Crystal, Space group, Case, Theory, Result, expt.
zinc-blende gallium phosphide, -, -2% isotropic strain within the (110) plane, PET-OMAD-S (machine-learned potential), lowest Γ-point phonon frequency excluding acoustic modes (imaginary reported as negative) 356.0 1/cm, -
SiS₂ (silicon disulfide), "P6₂22, No. 180", -, PET-OMAD-S+D3(BJ) (machine-learned potential), lowest Γ-point phonon frequency excluding acoustic modes (imaginary reported as negative) -63.71 1/cm, -
hexagonal close-packed ruthenium, -, applied [0001]–[1-100] shear of +2.25%, GFN1-xTB (tight binding), lowest Γ-point phonon frequency excluding acoustic modes (imaginary reported as negative) 154.7 1/cm, -
Ni₂GeSi, "Pmn2₁, No. 31", -, MACE-MPA-0 (machine-learned potential), lowest Γ-point phonon frequency excluding acoustic modes (imaginary reported as negative) 119.0 1/cm, -
Si₄C₃Ge, "P-43m, No. 215", -, MACE-MPA-0 (machine-learned potential), lowest Γ-point phonon frequency excluding acoustic modes (imaginary reported as negative) 181.1 1/cm, -
SnSi₄Ge₅, "I-4m2, No. 119", -, GFN1-xTB (tight binding), lowest Γ-point phonon frequency excluding acoustic modes (imaginary reported as negative) 39.31 1/cm, -
La3YTi4O12, Im-3m, -, PET-OMat-S (machine-learned potential), lowest Γ-point phonon frequency excluding acoustic modes (imaginary reported as negative) -188.8 1/cm, -
ZnSnO₂, "P4mm, No. 99", -, LDA, lowest Γ-point phonon frequency excluding acoustic modes (imaginary reported as negative) 155.9 1/cm, -
GaAl₂Sb₂As, "P3m1, No. 156", +3% isotropic strain within the (10-10) plane, PBE, lowest Γ-point phonon frequency excluding acoustic modes (imaginary reported as negative) 45.43 1/cm, -
WC-type molybdenum mononitride, "P-6m2, No. 187", -1.5% isotropic strain within the (0001) plane, PBE, lowest Γ-point phonon frequency excluding acoustic modes (imaginary reported as negative) 497.3 1/cm, -
CoPt₂NiSi₄, "Pm, No. 6", -, SevenNet-l3i5 (machine-learned potential), lowest Γ-point phonon frequency excluding acoustic modes (imaginary reported as negative) 69.05 1/cm, -
wurtzite CuCl, P63mc, -0.8% uniaxial strain along [1-100], revPBE, lowest Γ-point phonon frequency excluding acoustic modes (imaginary reported as negative) 27.87 1/cm, -
cubic Laves phase LaNi₂, -, +0.5% isotropic strain within the (111) plane, PBE, lowest Γ-point phonon frequency excluding acoustic modes (imaginary reported as negative) 95.50 1/cm, -
wurtzite aluminum arsenide, -, -, PBEsol, lowest Γ-point phonon frequency excluding acoustic modes (imaginary reported as negative) 67.02 1/cm; mean electronic dielectric constant ε∞ 9.583, "AlAs (sphalerite, F-43m): electronic permittivity 8.16 (extrapolated to high frequency)"
WSSe, -, "isolated sheet, under an in-plane biaxial strain of -2.4%", r²SCAN, lowest Γ-point phonon frequency excluding acoustic modes (imaginary reported as negative) 206.0 1/cm, -
NbPt₃, "Pm-3m, No. 221", -, MACE-MPA-0 (machine-learned potential), lowest Γ-point phonon frequency excluding acoustic modes (imaginary reported as negative) 87.18 1/cm, -
Al₄BiAs₂Sb, "R3m, No. 160", -, MACE-MPA-0 (machine-learned potential), lowest Γ-point phonon frequency excluding acoustic modes (imaginary reported as negative) 37.92 1/cm, -
Rb₃Na₂Br₅, "I4/mmm, No. 139", using the K₃Na₂Br₅ cell parameters, PBE, lowest Γ-point phonon frequency excluding acoustic modes (imaginary reported as negative) 15.30 1/cm, -
PbO (lead(II) oxide), -, "isolated sheet, uniaxially strained by +2% along a shortest lattice vector, transverse dimensions unchanged", r²SCAN, lowest Γ-point phonon frequency excluding acoustic modes (imaginary reported as negative) -65.63 1/cm, -
LiCaSb, "P4/nmm, No. 129", +2% isotropic strain within the (001) plane, PET-OMat-S+D3(BJ) (machine-learned potential), lowest Γ-point phonon frequency excluding acoustic modes (imaginary reported as negative) 83.26 1/cm, -
InAlSe₃, "P6₃/mmc, No. 194", -, PBE+D3(BJ), lowest Γ-point phonon frequency excluding acoustic modes (imaginary reported as negative) -87.57 1/cm, -
CuPt-ordered In₂PAs, -, "under biaxial strain of +3% in the (0001) plane, other dimensions fixed", PET-OMAD-S+D3(BJ) (machine-learned potential), lowest Γ-point phonon frequency excluding acoustic modes (imaginary reported as negative) 48.85 1/cm, -
CdHgZnTe₃, "P3m1, No. 156", -, Stillinger-Weber (force field), lowest Γ-point phonon frequency excluding acoustic modes (imaginary reported as negative) 20.69 1/cm, -
3C-silicon carbide, -, +1% isotropic strain within the (111) plane, GFN1-xTB (tight binding), lowest Γ-point phonon frequency excluding acoustic modes (imaginary reported as negative) 664.5 1/cm, -